Calculations on Rb5SbO5 (C2) with DFT (r2SCAN) yield an elastic constant (C46) of 2.8 GPa.
Calculations on LiLa4CoO8 (Cmmm) with r2SCAN+U yield an elastic constant (C11) of 243 GPa, an elastic constant (C12) of 104 GPa, an elastic constant (C13) of 89.3 GPa, an elastic constant (C22) of 282 GPa, an elastic constant (C23) of 98.7 GPa and an elastic constant (C33) of 208 GPa.
With r2SCAN+rVV10, we obtain for C7H9CuNO7P2 (P-1) an elastic constant (C11) of 63.8 GPa, an elastic constant (C12) of 22.3 GPa, an elastic constant (C13) of 22.4 GPa, an elastic constant (C22) of 95.3 GPa, an elastic constant (C23) of 21.9 GPa and an elastic constant (C33) of 46.9 GPa.
Calculations on RbSbO2 (C2/c) with DFT (r2SCAN) yield an elastic constant (C44) of 15.9 GPa, an elastic constant (C55) of 35.7 GPa, an elastic constant (C66) of 12.3 GPa, an elastic constant (C15) of -5.4 GPa, an elastic constant (C25) of 1.2 GPa and an elastic constant (C35) of -13.1 GPa.
With DFT (r2SCAN), we obtain for Li2BaCd2Ge2 (R-3m) an elastic constant (C11) of 100 GPa, an elastic constant (C12) of 24.7 GPa, an elastic constant (C13) of 14.1 GPa, an elastic constant (C33) of 70.2 GPa, an elastic constant (C44) of 22.8 GPa and an elastic constant (C14) of 9.9 GPa.
With DFT (r2SCAN), we obtain for Sc3IrGa2AlGe2 (Amm2) an elastic constant (C44) of 68.5 GPa, an elastic constant (C55) of 94.4 GPa and an elastic constant (C66) of 93.8 GPa.
Calculations on Sr5MnS6 (C2/m) with r2SCAN+rVV10 yield an elastic constant (C44) of 39.6 GPa, an elastic constant (C55) of 41.7 GPa, an elastic constant (C66) of 33.1 GPa, an elastic constant (C15) of -10.6 GPa, an elastic constant (C25) of 8.1 GPa and an elastic constant (C35) of -0.8 GPa.
Calculations on Sr3Al2HfO8 (P-3m1) with DFT (r2SCAN) yield an elastic constant (C11) of 208 GPa, an elastic constant (C12) of 74.7 GPa, an elastic constant (C13) of 53.0 GPa, an elastic constant (C33) of 266 GPa, an elastic constant (C44) of 48.1 GPa and an elastic constant (C14) of -1.4 GPa.
Calculations on HfZrO (P21/c) with DFT (r2SCAN) yield an elastic constant (C11) of 325 GPa, an elastic constant (C12) of 103 GPa, an elastic constant (C13) of 97.2 GPa, an elastic constant (C22) of 313 GPa, an elastic constant (C23) of 102 GPa and an elastic constant (C33) of 326 GPa.
Calculations on La3Pt2CuIn3 (P-62m) with DFT (r2SCAN) yield an elastic constant (C11) of 121 GPa, an elastic constant (C12) of 53.1 GPa, an elastic constant (C13) of 73.4 GPa, an elastic constant (C33) of 122 GPa and an elastic constant (C44) of 48.9 GPa.
With DFT (r2SCAN), we obtain for ScRuRhGa (Pmmm) an elastic constant (C11) of 275 GPa, an elastic constant (C12) of 148 GPa, an elastic constant (C13) of 118 GPa, an elastic constant (C22) of 274 GPa, an elastic constant (C23) of 145 GPa and an elastic constant (C33) of 272 GPa.
With r2SCAN+U+rVV10, we obtain for (VO)2(SeO3)2·5H2O (C2/c) an elastic constant (C11) of 66.3 GPa, an elastic constant (C12) of 22.2 GPa, an elastic constant (C13) of 29.2 GPa, an elastic constant (C22) of 99.8 GPa, an elastic constant (C23) of 22.5 GPa and an elastic constant (C33) of 44.0 GPa.
Calculations on Mg2Pd4SnBi (R-3m) with DFT (r2SCAN) yield an elastic constant (C11) of 169 GPa, an elastic constant (C12) of 89.5 GPa, an elastic constant (C13) of 80.5 GPa, an elastic constant (C33) of 145 GPa, an elastic constant (C44) of 27.0 GPa and an elastic constant (C14) of -17.9 GPa.
With DFT (r2SCAN), we obtain for Fe5Ni (Cmmm) an elastic constant (C44) of 60.2 GPa, an elastic constant (C55) of 116 GPa and an elastic constant (C66) of 103 GPa.
Calculations on Li2SnS3 (C2/c) with DFT (r2SCAN) yield an elastic constant (C11) of 105 GPa, an elastic constant (C12) of 27.6 GPa, an elastic constant (C13) of 16.1 GPa, an elastic constant (C22) of 105 GPa, an elastic constant (C23) of 16.7 GPa and an elastic constant (C33) of 85.4 GPa.
Calculations on NiRhAu2 (P4mm) with DFT (r2SCAN) yield an elastic constant (C11) of 263 GPa, an elastic constant (C12) of 137 GPa, an elastic constant (C13) of 155 GPa, an elastic constant (C33) of 201 GPa, an elastic constant (C44) of 50.3 GPa and an elastic constant (C66) of 48.3 GPa.
Calculations on Ba6PtAg (P-31c) with DFT (r2SCAN) yield an elastic constant (C11) of 22.5 GPa, an elastic constant (C12) of 8.1 GPa, an elastic constant (C13) of 6.9 GPa, an elastic constant (C33) of 25.4 GPa, an elastic constant (C44) of 5.2 GPa and an elastic constant (C15) of -1.6 GPa.
Calculations on ν-SmBO3 with DFT (r2SCAN) yield an elastic constant (C45) of -1.4 GPa, an elastic constant (C46) of -8.9 GPa and an elastic constant (C56) of -14.4 GPa.
Calculations on CrPd5Cu4 (P4/mmm) with DFT (r2SCAN) yield an elastic constant (C11) of 187 GPa, an elastic constant (C12) of 151 GPa, an elastic constant (C13) of 161 GPa, an elastic constant (C33) of 182 GPa, an elastic constant (C44) of 108 GPa and an elastic constant (C66) of 98.2 GPa.
Calculations on CuSiF6·4H2O (P21/c) with r2SCAN+rVV10 yield an elastic constant (C46) of -2.6 GPa.
Calculations on C24H30B2N2O2 (P-1) with r2SCAN+rVV10 yield an elastic constant (C44) of 5.8 GPa, an elastic constant (C55) of 8.5 GPa, an elastic constant (C66) of 7.4 GPa, an elastic constant (C14) of 1.6 GPa, an elastic constant (C15) of -4.4 GPa and an elastic constant (C16) of 0.0 GPa.
With DFT (r2SCAN), we obtain for RbTaV2O8 (Pnma) an elastic constant (C11) of 36.7 GPa, an elastic constant (C12) of 9.6 GPa, an elastic constant (C13) of 11.6 GPa, an elastic constant (C22) of 135 GPa, an elastic constant (C23) of 26.9 GPa and an elastic constant (C33) of 48.6 GPa.
Calculations on YPtGe (Pnma) with DFT (r2SCAN) yield an elastic constant (C11) of 189 GPa, an elastic constant (C12) of 67.6 GPa, an elastic constant (C13) of 80.5 GPa, an elastic constant (C22) of 234 GPa, an elastic constant (C23) of 131 GPa and an elastic constant (C33) of 219 GPa.
With DFT (r2SCAN), we obtain for K2NiP2 (Cmcm) an elastic constant (C44) of 23.9 GPa, an elastic constant (C55) of 12.1 GPa and an elastic constant (C66) of 17.6 GPa.
With r2SCAN+rVV10, we obtain for PbGeS3 (P21/c) an elastic constant (C44) of 23.9 GPa, an elastic constant (C55) of 20.9 GPa, an elastic constant (C66) of 17.3 GPa, an elastic constant (C15) of -1.4 GPa, an elastic constant (C25) of -0.4 GPa and an elastic constant (C35) of -7.9 GPa.
Calculations on MgZrNi (Cmcm) with DFT (r2SCAN) yield an elastic constant (C11) of 143 GPa, an elastic constant (C12) of 24.3 GPa, an elastic constant (C13) of 75.7 GPa, an elastic constant (C22) of 116 GPa, an elastic constant (C23) of 64.0 GPa and an elastic constant (C33) of 128 GPa.
With DFT (r2SCAN), we obtain for Ag2ZrF6 (P21/c) an elastic constant (C44) of 6.2 GPa, an elastic constant (C55) of 7.3 GPa, an elastic constant (C66) of 6.1 GPa, an elastic constant (C15) of 4.9 GPa, an elastic constant (C25) of 5.3 GPa and an elastic constant (C35) of 3.8 GPa.
Calculations on Y2MnC4 (P-1) with DFT (r2SCAN) yield an elastic constant (C45) of -2.6 GPa, an elastic constant (C46) of 5.5 GPa and an elastic constant (C56) of -8.3 GPa.
With r2SCAN+rVV10, we obtain for C28H24CoN18 (P-1) an elastic constant (C45) of -5.6 GPa, an elastic constant (C46) of 0.8 GPa and an elastic constant (C56) of 1.3 GPa.
Calculations on MgAg2Au2 (C2/m) with DFT (r2SCAN) yield an elastic constant (C46) of -3.1 GPa.
With DFT (r2SCAN), we obtain for WMo3 (Pm-3n) an elastic constant (C11) of 536 GPa, an elastic constant (C12) of 150 GPa and an elastic constant (C44) of 78.7 GPa.
With DFT (r2SCAN), we obtain for BaZn2Si2O7 (Cmcm) an elastic constant (C11) of 181 GPa, an elastic constant (C12) of 81.2 GPa, an elastic constant (C13) of 93.8 GPa, an elastic constant (C22) of 91.8 GPa, an elastic constant (C23) of 83.3 GPa and an elastic constant (C33) of 142 GPa.